When gaseous NiF (name: nickel monofluoride) is calculated with binary-encounter-Bethe (BEB) theory on G0W0 levels//ωB97X-D3(BJ) (remark: not checked against measurements), the peak electron-impact total ionization cross section (TICS) is 6.11 Å² and the electron energy at the peak of the ionisation cross section is 118 eV.

We ran DD-PBE0 on HSE06 geometries on Au(Ga) in GaN (charge +1, spin 3/2, about C3v symmetry, nucleus: Ga with 4 N at 1.94 to 1.95 Å, 5.52 Å from the atom with the most spin, mean of 3 alike) and found that its ⁶⁹Ga nuclear quadrupole coupling eQV_zz/h is 2.03 MHz and its N↑ − N↓ in the atom's Voronoi cell is -0.001 electrons.

We ran DFT-r2SCAN on one impact of a neutral 25 eV F atom on surface-fluorinated monoclinic HfO2(-111) (F areal density 18.3 nm⁻²) (incident along the surface normal, aim point 0.1 Å from the topmost Hf, trajectory 0.54 Å from F (1.8 Å above the top) and 0.10 Å from a top Hf, T = 0 K, at peak force on the projectile) (remark: not checked against measurements; one trajectory, not a mean) and found that its potential energy change ΔE_pot from the resting slab and far-off projectile is 10.65 eV.

When the reaction Mo(CH3NCH2)(N(CH3)2)* → Mo(N(CH3)2)* + CH3NCH2* on Mo/Si-terminated tetragonal MoSi2(110) is calculated with RPBE//rev-vdW-DF2 (remark: this method puts whole depositions too far uphill), the reaction energy with each species adsorbed separately is 0.32 eV.

We ran rev-vdW-DF2 on Hf(NH2)I* → HfI* + NH2* on Hf/N-terminated HfN(100) (remark: this method missed its lab check) and found that its activation energy from the adsorbed reactant is 1.56 eV.

We ran DFT-r2SCAN on germanium-doped R3m InGaZnO4 with a dopant concentration of 1.4×10²¹ cm⁻³ (11.1% of the zinc sites) (crystalline, Ga and Zn in distinct layers, ordered neutral dopants, lattice constants fixed at pristine r2SCAN values, dopant site symmetry m, SOC neglected) (remark: the same calculation in HSE06 missed its lab check) and found that its cc component of the optical mass tensor for undoped host bands rigidly filled to the same electron density is 1.01 mₑ and its m_opt,⊥c (undoped host, RBA, matched electron concentration) is 0.540 mₑ.

When Pd(Si) in zinc blende Si0.5Ge0.5 (ordered alloy, +1 charge state, total spin 1/2, near-C3v symmetry) is calculated with r2SCAN on HSE06 geometries (remark: sensitive to the k-mesh), the total spin population on the Ge atoms is 0.54 electrons, the total spin population on the Pd atoms is 0.19 electrons and the total spin population on the Si atoms is 0.27 electrons.

We ran harmonic transition-state theory on r2SCAN+rVV10//rev-vdW-DF2 on the reaction Ru(MeCp)2* → Ru(cyclo[C(CH2)CHCHCHCH])(MeCp)* + H* on Ru(0001) precovered with 7.5 NH per nm² (in-plane cell area 1.59 nm²) (remark: the same calculation in rev-vdW-DF2 missed its lab check on clean surfaces' barriers; the layer has a lower arrangement that the search missed; may be too fast, as any rise to the separated fragments isn't counted) and found that its log10 of the forward rate coefficient in s⁻¹ at 200 °C is 5.7, its log10 of the forward rate coefficient in s⁻¹ at 300 °C is 7.0 and its log10 of the forward rate coefficient in s⁻¹ at 400 °C is 7.9.

We ran r2SCAN-D4//ωB97X-D3(BJ) on the product complex of the gas-phase abstraction Ru(acac)3 + OH → Ru(CH3C(O)CHC(CH2)O)(acac)2 + H2O (triplet; acac: acetylacetonate) (remark: not checked against measurements) and found that its relative enthalpy ΔH at 298 K (isolated reactants taken as zero) is -152.6 kJ/mol.

When a loss peak (mostly the antisymmetric C-H stretch of CH3 bonded to N) in the infrared difference spectrum (after less before, reacting groups only, field normal to the surface, 20 cm-1 line width) of the step NMe2* + H* → HNMe2 (earlier: HNMe2 dissociates at a bond to H) on Mo(110) (clean) (in-plane cell area of 1.1 nm²) is calculated with r2SCAN+rVV10 (remark: such values missed their lab check in r2SCAN+rVV10; the product may have lower forms), the vibrational frequency in the harmonic approximation is 3028 1/cm.

When a bismuth atom occupying an aluminum lattice site in rhombohedral LaAlO3 (net charge +2 e) is calculated with DFT-r2SCAN, the average partial charge from Bader analysis of 6 oxygen atoms 2.0 Å away from the defect center is -1.37 e, the average partial charge from Bader analysis of 8 lanthanum atoms 3.4 Å away from the defect center is 2.15 e and the average partial charge from Bader analysis of 2 aluminum atoms 3.9 Å away from the defect center is 2.52 e.

When the reaction Ti(tfac)3* + Htfac(g) → Ti(tfac)4* + H* (on O) (tfac = trifluoroacetylacetonate) at a top Ti atom (originally bonded to 5 O) on clean anatase TiO2 (101) slab (surface area of 1.55 nm² per cell) is calculated with RPBE//r2SCAN+rVV10 (remark: not checked against measurements; a state may be metastable; crowded by its periodic images), the ΔE of ligand uptake is 1.11 eV.

When substitutional Zr at the Al site 4.2 Å below the Al/Ni-terminated NiAl(110) surface is calculated with rev-vdW-DF2 (remark: this method missed its lab check on pure metals), the substitutional energy of Zr at the Al site (μ_Zr and μ_Al from the pure solids) is 1.00 eV.

We ran TASK on a-ZrO2/a-Al2O3 interface with a nearby oxygen vacancy (layer: amorphous ZrO2, distance from interface 1: 3.2 Å, bonded atoms: 3 Zr) (remark: one site in one model; the glass itself may hold the carrier; a lower structure may be missing; the same calculation in HSE06 missed its lab check) and found that its +2/0 trap level above the valence band edge of amorphous ZrO2 is 4.05 eV.

When an extra Fe atom in amorphous fluorosilicate glass (SiOF) with 7% F (charge state q = 0, lowest-energy site per supercell, averaged over supercells) is calculated with r2SCAN+rVV10 on r2SCAN geometries (remark: not checked against measurements; the glass is a bond-switching model), the E_sol vs. bulk Fe is 3.50 eV and the E_sol (ref. free Fe atom) is -1.39 eV.

When Bi(Y) in cubic Y2O3 (charge -1, spin 1/2, on the Y site with 6 O at a mean 2.28 Å, about C3 symmetry, nucleus: O with 3 Y at 2.19 to 2.28 Å, 2.61 Å from the atom with the most spin, mean of 3 alike) is calculated with r2SCAN on HSE06 geometries (remark: this charge is never the stable one), the ¹⁷O C_Q is -1.92 MHz and the N↑ − N↓ in the atom's Voronoi cell is 0.049 electrons.

When a surface Al atom (bonded to H and 3 O; 0.5 Å above the adsorbate-free surface's top heavy atom) beside the adsorbed product of the step SiH3* → SiH2* + H* (earlier: SiH3(NiPr2) dissociates at its bond to NiPr2) on clean (0001) face of Al2O3 in the alpha phase (adsorbate coverage of 0.73 per nm²) is calculated with r2SCAN on r2SCAN+rVV10 geometries (remark: the product may have lower forms), the net Bader charge of the aluminum atom in the ground state is 2.42 e and the Al Bader charge (core-hole state, incl. hole charge) is 2.75 e.

We ran PBEsol ΔSCF on HSE06 geometries on a Si atom (bonded to 3 O at 1.61 to 1.62 Å and 1 Si at 2.33 Å; 1.2 Å from the defect's centre; 5.7 Å into the amorphous SiO2 from the interface) at an O vacancy (charge 0; 5.8 Å into the amorphous SiO2 from the interface) in a stack of o-phase Hf0.5Zr0.5O2(100) on an amorphous SiO2 layer (remark: atoms' shifts narrowly missed their lab check; one small model of the interface; the alloy is an ordered stand-in; the frozen core made Si's shifts 12% too large in test molecules) and found that its Si 2p core-level shift with respect to the mean binding energy in the interior of a-SiO2 without the defect is -0.76 eV, its initial-state contribution to the Si 2p core-level shift relative to the mean line position inside defect-free amorphous SiO2 is -0.39 eV and its ΔBE(Si 2p), final-state component, w.r.t. avg. BE inside defect-free a-SiO2 is -0.37 eV.

When Y-doped tetragonal (P42/nmc) ZrO2 with Y on 12.5% of cation sites and compensating vacancies on 3.12% of O sites (film constrained in plane to the (001) net of the polar phase, biaxially strained by -2%, own lowest-energy orientation, alloy modeled by one Zr28Y4O62 SQS) is calculated with r2SCAN+rVV10 (remark: this method missed its lab check), the ⟨ε^S⟩, static relative permittivity is 32.2, the zero-frequency relative permittivity along the film normal at constant strain, with the tetrad axis parallel to the normal is 24.2, the ε_min^S (static, smallest principal value) is 24.2, the intermediate principal clamped static permittivity ε^S is 33.9 and the largest principal static dielectric constant at fixed strain is 38.4.

We ran ωB97M-V with measured sublimation enthalpies on the reaction Ir(C2H4)2(acac)(g) + N2H4(g) → Ir(s) + 5/2 C2H4(g) + 2 HCN(g) + 2 CO(g) + 7/2 H2(g) (acac: acetylacetonate) (remark: this method missed its lab check) and found that its ΔH_rxn(298 K) is 3.64 eV.

We ran r2SCAN+rVV10 on a shorted capacitor with Ta-ended TaN(111) electrodes on both sides of monoclinic (P21/c) Hf0.5Zr0.5O2 (001) (8 cation planes thick, ordered alloy, clamped to the polar phase's lattice, twofold axis a along the polar phase's long axis, rock-salt TaN strained to fit the film, abrupt single-domain model) (remark: not checked against measurements) and found that its magnitude of the out-of-plane electric field in the film is 0.0 MV/cm.

When Tc(Mg) in MgO (q = +1, S = 1, ~D_4h symmetry) is calculated with DD-PBE0 on HSE06 geometries, the total spin population on the Mg atoms is 0.01 electrons, the total spin population on the O atoms is 0.33 electrons and the total spin population on the Tc atoms is 1.66 electrons.

We ran r2SCAN with a full core hole on an O atom (neighbours Ga at 1.83 Å (which has 4 O), Zn at 1.92 Å (4 O), Zn at 1.98 Å (5 O), Zn at 2.47 Å (5 O)) in gallium zinc oxide (amorphous, 1 Ga per 2 Zn) (pristine structure from quench run 4, 1 eV line broadening, absolute energy scale set by the measured peak of ZnO) (remark: not checked against measurements; a learned potential made the glass) and found that its O K-edge absorption cross section at the 1st of 3 peaks is 1.14 Mb, its peak absorption cross section at the oxygen K edge (2nd peak out of 3) is 0.98 Mb and its O K-edge NEXAFS cross section at the 3rd of 3 maxima is 0.43 Mb.

We ran ωB97M-V//ωB97X-D3(BJ) on the protonolysis reaction W(CH3)5(OH)(g) + H2O(g) → W(CH3)4(OH)2(g) + CH4(g) (remark: this method missed its lab check on activation energies) and found that its enthalpy barrier at 298 K with respect to the free reactants on the singlet potential energy surface is 39.0 kJ/mol.